Calculated properties

* AuSnTe (space group Pca2_1): r²SCAN+rVV10 electronic density of states at the Fermi level N(EF) 0.46 per eV per atom
* Ti6MoIr5 (space group Cmmm): r2SCAN meta-GGA interband imaginary permittivity ε″ at 0.5 eV 46, interband imaginary permittivity ε″ at 0.75 eV 32, interband imaginary permittivity ε″ at 1 eV 26, interband imaginary permittivity ε″ at 1.25 eV 23, interband imaginary permittivity ε″ at 1.5 eV 24, interband imaginary permittivity ε″ at 2 eV 33
* CaEuH2I2 (space group P4mm): r²SCAN+rVV10 magnetization 0.56 T
* Li2FeGeO4 (space group Pmn2_1): r²SCAN+U site-averaged Fe spin moment (incl. induced contributions) 4 Bohr magnetons
* Cs2Tl2MgBr6 (space group C2/m): r²SCAN+rVV10 shifted to the HSE06 gap long-wavelength index of refraction 1.87, high-frequency relative permittivity 3.48, refractive index at 589 nm 1.92, Δn (long-wavelength limit) 0.047, birefringence Δn at 589 nm 0.053, Abbe value 22
* Ba4HfTi3O12 (space group I4mm): r2SCAN meta-GGA Bader volume averaged over Ba sites 20.8 Å3, Bader volume averaged over Hf sites 9.7 Å3, Bader volume averaged over Ti sites 7.1 Å3, Bader volume averaged over O sites 12.6 Å3
* FeOF (space group I41/a): r²SCAN+U shifted to the HSE06 gap refractive index at 589 nm (E ⊥ c) 2.06, refractive index at 589 nm for light polarized along c 2.07
* La2Pd5Cu5 (space group Pmmm): r2SCAN meta-GGA La 5d PDOS at EF (states/eV/La atom) 0.48, La 4f PDOS at EF (states/eV/La atom) 0.046, Pd 4d PDOS at EF (states/eV/Pd atom) 0.11, Cu 3d PDOS at EF (states/eV/Cu atom) 0.082